| Crystal | Symmetry | Functional | Remark | Result | expt. |
|---|---|---|---|---|---|
| Rb₂SnTe₅ | I4/mcm, #140 | DFT (PBE) | - | ρ_calc 4.92 g/cm³; decomposition energy ΔEd (compound minus competing phases) 3 meV/atom; cohesion energy 2.64 eV atom⁻¹ | Rb2SnTe5 (tetragonal): density 5.31 g/cm³ (X-ray density) |
| Os₄GeSi₃ | R3, #146 | r2SCAN meta-GGA | - | ρ_calc 13.81 g/cm³; decomposition energy ΔEd (compound minus competing phases) 53 meV/atom; cohesion energy 6.54 eV atom⁻¹ | - |
| Na₂SnBi | P4/mmm, #123 | r2SCAN+rVV10, for the best-conducting or the mean polarisation | - | lowest plasmon energy for the electric field along the most conductive direction or averaged over directions 3.60 eV | - |
| SrAlNbO₅ | C2/c, #15 | r2SCAN meta-GGA | - | ρ_calc 4.49 g/cm³; cohesion energy 6.47 eV atom⁻¹ | - |
| Y₃Rh₇Si₂ | R3̄m, #166 | r2SCAN+rVV10 | - | highest plasma frequency ωp in any direction 3.12 eV; ωp,max/ωp,mid 1.4 | - |
| ZrBe₂ | P6₃/mmc, #194 | phonons alone in PBEsol, at 300 K | - | electron MFP at room temperature 7.9 nm | - |
| Nb₆SnSb | Pm3̄, #200 | r2SCAN meta-GGA | - | minimum plasma frequency over all directions 3.10 eV; ωp (maximum over directions) 3.10 eV; root-mean-square Fermi speed ⟨v_F²⟩^(1/2) 2.34 10⁵ m/s; ρλ product 14.8 10⁻¹⁶ Ω m²; (ρλ)_min (best transport axis) 14.8 10⁻¹⁶ Ω m²; resistivity scaling figure of merit ρ0 × λ (worst axis) 14.8 10⁻¹⁶ Ω m² | - |
| CuCoS₄ | P2₁/c, #14 | r2SCAN meta-GGA | - | ρ_calc 4.63 g/cm³; decomposition energy ΔEd (compound minus competing phases) 35 meV/atom; cohesion energy 3.72 eV atom⁻¹; density of states at the Fermi level 0.33 per eV per atom | - |
| cubic perovskite AgMgF₃ | - | r2SCAN with independent particles and HSE06's gap, where absorption reaches 1 per μm | by direct transitions alone, 0.95 eV above the indirect gap | optical absorption edge taken at α = 1 μm⁻¹ 5.19 eV | - |
| V₃Fe₅H | P4/mmm, #123 | r2SCAN meta-GGA | - | max. atomic moment 2.83 Bohr magnetons; volume magnetization μ0M 1.26 T; absolute spin polarisation at the Fermi level 15 %; ferromagnetic stabilization energy relative to the lowest competing magnetic order 76 meV per magnetic atom | - |
| LaAuAl₃ | I4mm, #107 | r2SCAN meta-GGA | - | cell volume per atom 20.9 Å^3/atom | - |
| La₂CoFeO₆ | C2/m, #12 | r2SCAN+U | - | ρ_calc 7.01 g/cm³; decomposition energy ΔEd (compound minus competing phases) -6 meV/atom | - |